Calculated properties

r²SCAN gives a (1 0 0)-oriented surface of LuB2C (Pbam, no. 55) (t_film = 13.3 Å) an average nearest-neighbor distance ⟨dNN⟩ of 1.803 angstrom, a distance between the top and bottom atomic planes of the slab of 12.35 angstrom and a shortest nearest-neighbor distance of 1.508 angstrom.
GGA-PBEsol gives a (11-20)-oriented film of Pt-Pd-Ni compound PtPdNi2 (approximately 8 Å thick, with Fe on the outermost Pd sites) an average nearest-neighbor distance ⟨dNN⟩ of 2.461 angstrom, a thickness d from the bottommost to the topmost atom of 6.601 angstrom and a dNN between a substituted site and the rest of the film of 2.445 angstrom.
r²SCAN predicts that a (10-10)-oriented surface of Mg-Ir-Cu compound Mg3IrCu2 (P-3m1, no. 164) (t_film = 3.8 Å) has an average nearest-neighbor distance ⟨dNN⟩ of 2.514 angstrom, a distance between the top and bottom atomic planes of the slab of 3.657 angstrom and a shortest nearest-neighbor distance of 2.417 angstrom.
r²SCAN predicts that a (10-11)-oriented surface of Y-Pd-Sn compound Y2Pd4Sn (R-3m, no. 166) (t_film = 7.7 Å) has an average nearest-neighbor distance ⟨dNN⟩ of 2.697 angstrom, a distance between the top and bottom atomic planes of the slab of 6.042 angstrom and a shortest nearest-neighbor distance of 2.617 angstrom.
HSE gives the (110) surface of Sr2ZnPAs (Cmc21) (8.2 Å film) an average nearest-neighbor distance ⟨dNN⟩ of 2.594 angstrom, a distance between the top and bottom atomic planes of the slab of 8.450 angstrom and a shortest nearest-neighbor distance of 2.291 angstrom.
r²SCAN gives a (1 1 0)-oriented surface of Nb3CN2 (P21, no. 4) (t_film = 8.8 Å) an average nearest-neighbor distance ⟨dNN⟩ of 2.108 angstrom, a distance between the top and bottom atomic planes of the slab of 8.126 angstrom and a shortest nearest-neighbor distance of 1.987 angstrom.
r²SCAN gives the (110) surface of Mn2Zn5 (C2/c) (8.6 Å film) (remark: not the ground state) an average nearest-neighbor distance ⟨dNN⟩ of 2.613 angstrom, a distance between the top and bottom atomic planes of the slab of 8.116 angstrom and a shortest nearest-neighbor distance of 2.573 angstrom.
r²SCAN gives the (110) surface of LaYRuCu (F-43m) (7.3 Å film) an average nearest-neighbor distance ⟨dNN⟩ of 2.871 angstrom, a distance between the top and bottom atomic planes of the slab of 5.309 angstrom and a shortest nearest-neighbor distance of 2.664 angstrom.
GGA-PBEsol predicts that a (1 0 0)-oriented surface of YMn2Si2 (yttrium manganese silicide) (I4/mmm, no. 139) (t_film = 5.8 Å) has an average nearest-neighbor distance ⟨dNN⟩ of 2.437 angstrom, a distance between the top and bottom atomic planes of the slab of 3.862 angstrom and a shortest nearest-neighbor distance of 2.289 angstrom.
r²SCAN predicts that a (1 1 0)-oriented surface of ZrTi2V2N5 (zirconium titanium vanadium nitride) (I4/mmm, no. 139) (t_film = 8.5 Å) has an average nearest-neighbor distance ⟨dNN⟩ of 2.031 angstrom, a distance between the top and bottom atomic planes of the slab of 6.693 angstrom and a shortest nearest-neighbor distance of 1.961 angstrom.
GGA-PBEsol predicts that a (110)-oriented film of Al2Se3 (aluminum selenide) (approximately 7 Å thick, with Te on the outermost Se sites) has an average nearest-neighbor distance ⟨dNN⟩ of 2.370 angstrom, a thickness d from the bottommost to the topmost atom of 6.867 angstrom and a dNN between a substituted site and the rest of the film of 2.516 angstrom.
HSE predicts that a (11-20)-oriented surface of InAlAsSb (R3m, no. 160) (t_film = 10.8 Å) has an average nearest-neighbor distance ⟨dNN⟩ of 2.602 angstrom, a distance between the top and bottom atomic planes of the slab of 9.883 angstrom and a shortest nearest-neighbor distance of 2.456 angstrom.